[DFT (PBEsol)] K2TlCl3 in Immm, +1.5% biaxial strain in the (100) plane: lowest optical phonon at the zone centre (negative if imaginary) = 45.79 cm⁻¹